Crystal & Symmetry & System & Method & Remark & Result \\
\hline
α-quartz SiO2 & P3221 & P on Si's site next to a vacancy of Si, net spin 0 μB at charge -1 and 1 μB at charge -2 & DD-r2SCAN & a lower electronic state was found; one charge is never the lowest (negative U); such values missed their lab check & E$_{abs}$ for electron photoemission to the conduction band from q = -2 (vertical) 8.80 eV; vertical emission energy for radiative hole capture at charge state -2 1.78 eV \\
monoclinic HfO$_{2}$ & P2$_{1}$/c & vacancy-carbon pair ($\mathrm{V_{O}}$–$\mathrm{C_{O}}$), at O sites with 4 Hf neighbors (average 2.20 Å) and 3 Hf neighbors (average 2.08 Å), spin moment 1 μB in the -1 charge state and 0 μB in the -2 charge state, with the -2 charge state in a metastable structure & r²SCAN & such energies were too low in their lab check & E$_{abs}$ for electron photoemission to the conduction band from q = -2 (vertical) 1.29 eV \\
ordered Hf$_{0.5}$Zr$_{0.5}$O$_{2}$ & Pc & substitutional yttrium on the zirconium site, spin-polarized, total moment 2 μB at charge state +1 and 1 μB at charge state 0 & HSE06 & the same atoms are lower as another defect; the host also self-traps holes; such energies were too low in their lab check & vertical photoionization energy for hole emission from charge state +1 1.67 eV \\
rutile TiO2 & P42/mnm & Pd on Ti's site, net spin 1 μB at charge +1 and 0 μB at charge 0 & DD-r2SCAN & the same atoms are lower as another defect; depends on the cell's size; the host also self-traps holes; such values missed their lab check & vertical photoionization energy for hole emission from charge state +1 1.42 eV \\
monoclinic ZrO$_{2}$ & - & substitutional titanium on the zirconium site, spin-polarized, total moment 0 μB at charge state 0 and 1 μB at charge state -1 & r²SCAN & such energies were too low in their lab check & E$_{abs}$ for electron photoemission to the conduction band from q = -1 (vertical) 1.69 eV \\